Simulation summary

Q: What does RPBE//rev-vdW-DF2 give for the reaction Ru(EtCp)(dmpd)* + O* → Ru(EtCp)* + CH3C(CH2)CHC(CH2)(CH3)O* on Ru(10-15) (dmpd: 2,4-dimethylpentadienyl) (remark: the saddle is only one stage's, and another may be higher; a lower path, on which other bonds change too, may exist; the barrier may be far too high, as the path may not begin at the reactant's lowest pose; DFT didn't follow the whole path)?
A: The transition-state energy relative to the separately adsorbed reactants is 3.93 eV.

Task: estimate the rev-vdW-DF2 result for the reaction Mo(PhMe)2* + O* → Mo(cyclo[C(CH2)CHCHCHCHCH])(PhMe)* + OH* on Mo(110) (remark: this method missed its lab check).
Answer: transition-state energy relative to the separately adsorbed reactants 1.22 eV